Computed values

K$_3$Pd$_6$B$_2$ (space group R$\bar{3}$m) by r2SCAN → density ρ 5.80 g/cm^3, decomposition energy (negative if stable) 47 meV per atom, cohesive energy 3.76 eV per atom, electronic density of states at the Fermi level N(E$_F$) 0.25 per eV per atom
LaNiPH$_2$ (space group P6$_3$/mmc) by r2SCAN → formation energy from the elements -0.88 eV per atom